DFT results

Formula  Case  Method  Remark  Result
bare 2×2-reconstructed Si(111) containing adatoms and rest atoms, following chlorine adsorption to 11.7 × 10¹⁴ cm⁻²  reaction 1/2 Cl2(g) → Cl(surface), cell area 1.53 nm²  RPBE//r2SCAN+rVV10  r2SCAN+rVV10 missed its lab check on metals; a rebuilt layer, which a real surface needn't reach  mean energy of reaction for building up this coverage from zero -1.86 eV; avg. reaction energy, initial coverage 10.4 nm⁻², final coverage as stated -0.76 eV
Ge(110), each top Ge atom capped by one H, after adsorption of 2.2 HCl nm⁻²  reaction HCl(g) → HCl(surface, split or whole), cell area 1.36 nm²  RPA@PBEsol//r2SCAN+rVV10  r2SCAN+rVV10 missed its lab check on metals; a rebuilt layer, which a real surface needn't reach  mean energy of reaction for building up this coverage from zero -0.18 eV